Computed values

rev-vdW-DF2//r2SCAN+rVV10 predicts that the reaction O-InEt2* + O3 → O-InEt(OOOEt)* (oxidant's insertion; following O-H* + InEt3 → O-InEt2* + C2H6; the grafted In is bonded to one O and one OH of the surface) on low-cristobalite SiO2(101) with 4.9 single silanol groups per square nanometre (periodic surface cell, 1.63 nm²) (remark: not checked against measurements; an electron probably moves on adsorption; the surface has already gained unpaired spins) has a reactant adsorption energy (negative if bound) of -0.72 eV.